Simulation summary

DFT-r2SCAN run on Sr2CoO4 (space group I4/mmm) finished: bulk modulus B = 130 GPa
DFT-r2SCAN run on β-La2WO6 (space group P2_12_12_1) finished: bulk modulus B = 130 GPa
r2SCAN+rVV10 run on Ba3Y4O9 (space group R32) finished: bulk modulus B = 113 GPa
r2SCAN+rVV10 run on Bi6WO12 (space group R-3) finished: bulk modulus B = 82 GPa